Simulation summary

When a sulfur interstitial (S_{i}) in ordered Mg0.5Zn0.5S in P-4m2 (at the defect's most favorable μ limit) is calculated with r2SCAN with HSE06 band edges, the defect formation energy ΔHD,q (q = -2, EF = EV) is 7.99 eV.
We ran r2SCAN+rVV10 with HSE06 band edges on the gold vacancy (V_{Au}) in AuRbSe in Cmcm (at the defect's most favorable μ limit) and found that its defect formation energy ΔHD,q (q = +1, EF = EV) is 0.62 eV, its defect formation energy ΔHD,q (q = 0, EF = EV) is 0.87 eV and its defect formation energy ΔHD,q (q = -1, EF = EV) is 1.48 eV.